First-principles data

| formula | system | theory | remark | energy of the transition state less that on the clean surface, both relative to the gas [eV] |
|---|---|---|---|---|
| surface reaction HCOOH* → COOH* + H* over Ir(111) in the presence of 1.9 adsorbed acac groups per nm² | 1.61 nm² cell, acac: acetylacetonate | RPBE//rev-vdW-DF2 | the clean surface's cell may differ in width | 0.15 |